Simulation summary

| compound | space group | case | method | largest lasting moment of a d shell in the paramagnet [μB] | largest instantaneous moment of a d shell [μB] |
|---|---|---|---|---|---|
| Pb2RuBiO6 | Fm-3m | on the lattice of Ba2RuBiO6 | PBEsol+DMFT | 2.410 | 2.724 |